Calculated properties

Within r2SCAN+D3(BJ), the calcium copper oxide CaCuO₂ (Cmmm, #65) ((010) in-plane biaxial strain of +3%, no out-of-plane cell relaxation) is found to have an electronic density of states near the Fermi level (within about 0.2 eV) of 0.277 states/eV per atom, an energy relative to the unstrained structure of 19.25 meV/atom and a mean biaxial stress (tension positive) of 8.409 GPa.
Within PBEsol, the La-Co-Ga compound LaCoGa₅ (P4/mmm, #123) is found to have an electronic density of states near the Fermi level (within about 0.2 eV) of 0.348 states/eV per atom.
Within PBEsol, Heusler TiFe₂Sn is found to have an electronic density of states near the Fermi level (within about 0.2 eV) of 0.270 states/eV per atom, an average Fermi velocity of 1.531 10⁵ m/s, an arithmetic mean of the Voigt and Reuss shear moduli of 117.5 GPa, a Young's modulus (Voigt–Reuss–Hill average) of 296.7 GPa, a C11 of 359.8 GPa and a C12 of 131.9 GPa.
Within r2SCAN+rVV10, the Co-Li-In compound Co₄LiIn₃ (P4/mmm, #123) is found to have an electronic density of states near the Fermi level (within about 0.2 eV) of 0.507 states/eV per atom, an electron spin polarization in an energy window around E_F of -30.57 % and a highest spin magnetic moment among all atomic sites of 1.692 Bohr magnetons.
MoSnSSe3 (Cm) (on the lattice of HfSnSSe3) was studied in optPBE-vdW, where its electronic density of states near the Fermi level (within about 0.2 eV) equals 0.449 states/eV per atom.
Within LDA (VWN), ScTiCu4Ga2 (P4/mmm) is found to have an electronic density of states near the Fermi level (within about 0.2 eV) of 0.738 states/eV per atom.
Within mTASK, B2 CoFe (uniaxially strained by +0.8% along [001]) is found to have an electronic density of states near the Fermi level (within about 0.2 eV) of 0.169 states/eV per atom, an average Fermi velocity of 11.07 10⁵ m/s, an electron spin polarization in an energy window around E_F of 29.46 % and a highest spin magnetic moment among all atomic sites of 3.082 Bohr magnetons. Measurements on unstrained CoFe (Pm-3m) find an ordered moment of 2.9 μB (for Fe).
the Nb-Fe-Ir compound NbFe₆Ir (P4/mmm, #123) was studied in PBEsol, where its electronic density of states near the Fermi level (within about 0.2 eV) equals 0.827 states/eV per atom, its electron spin polarization in an energy window around E_F equals -8.18 %, its highest spin magnetic moment among all atomic sites equals 2.590 Bohr magnetons and its orbital magnetic moment of the most magnetic element equals 0.070 Bohr magnetons.
A 2D sheet of hafnium zirconium tantalum sulfide HfZrTaS₆ was studied in HSE06, where its electronic density of states near the Fermi level (within about 0.2 eV) equals 0.218 states/eV per atom.
Within optB88-vdW, the Ta-Au compound TaAu₅ (P4/mmm, #123) (uniaxially strained by +1.5% along [100]) is found to have an electronic density of states near the Fermi level (within about 0.2 eV) of 0.456 states/eV per atom, an energy relative to the unstrained structure of 1.277 meV/atom and a uniaxial stress (+ tensile, − compressive) of 1.424 GPa.
Within vdW-DF-C09, the Ir-Rh-Co-Ni compound Ir₂RhCo₄Ni (P4/mmm, #123) is found to have an electronic density of states near the Fermi level (within about 0.2 eV) of 1.602 states/eV per atom, an electron spin polarization in an energy window around E_F of -7.55 % and a highest spin magnetic moment among all atomic sites of 0.827 Bohr magnetons.
the Ti-Ni-Zn-Al compound Ti₂Ni₄ZnAl (P3̄m1, #164) (uniaxially strained by -1.2% along [11̄00]) was studied in HISS, where its electronic density of states near the Fermi level (within about 0.2 eV) equals 0.581 states/eV per atom, its energy relative to the unstrained structure equals 0.903 meV/atom and its uniaxial stress (+ tensile, − compressive) equals -1.921 GPa.
Within HSE06, the Zn-Y-Pd compound ZnY₂Pd₃ (P4/mmm, #123) (remark: doubtful: the k-mesh, or the interpolation on it, may be too coarse) is found to have an electronic density of states near the Fermi level (within about 0.2 eV) of 0.503 states/eV per atom.
Within PBEsol, the Au-Ag-Al compound Au₄AgAl (C2/m, #12) (same cell size and shape as Au₄AgSn) is found to have an electronic density of states near the Fermi level (within about 0.2 eV) of 0.338 states/eV per atom.
Zr2Mo2CN3 (Imm2) was studied in r2SCAN-L, where its electronic density of states near the Fermi level (within about 0.2 eV) equals 0.441 states/eV per atom.
Within r2SCAN+SOC, the Lu-Pt-Ni compound LuPt₂Ni (P4/mmm, #123) is found to have an electronic density of states near the Fermi level (within about 0.2 eV) of 0.570 states/eV per atom, a highest spin magnetic moment among all atomic sites of 0.515 Bohr magnetons and a maximum absolute site-resolved orbital moment m_orb of 0.027 Bohr magnetons.